We ran r2SCAN-D4//ωB97X-D3(BJ) on the homogeneous gas-phase protolytic reaction between MoI4 and HCOOH producing Mo(HCOO)I3 and HI (remark: the same calculation in ωB97M-V missed its lab check on activation energies) and found that its enthalpy of activation at 298 K (triplet pathway, from separated reactants) is 36.1 kJ mol⁻¹. When the gas-phase protolysis MoO2(OH)Br + H2O → MoO2(OH)2 + HBr is calculated with PBE0-D3(BJ)//ωB97X-D3(BJ) (remark: the same calculation in ωB97M-V missed its lab check on activation energies), the activation enthalpy ΔH‡ at 298 K for the singlet pathway from isolated reactants is 40.7 kJ mol⁻¹.